DFT results

initially bare TiN(100), then modified (N replaced by O: 8.4 per nm²), recoil ejection of Ti from the surface, kick along the outward normal to the Ti atom, which has 2 Ti-N and 3 Ti-O bonds to the surface and lies 0.36 Å below the highest atom, 0.71 nm² cell at 0 K, one trajectory after a recoil of 6.922 eV by r2SCAN molecular dynamics -> kinetic energy of the Ti along the normal (at 10.02 fs) 6.07 eV, kinetic energy of the Ti along the normal (at 21.41 fs) 4.88 eV, kinetic energy of the Ti along the normal (at 34.43 fs) 3.45 eV, kinetic energy of the Ti along the normal (at 47.39 fs) 2.41 eV, kinetic energy of the Ti along the normal (at 67.04 fs) 1.52 eV, kinetic energy of the Ti along the normal (at 86.69 fs) 1.11 eV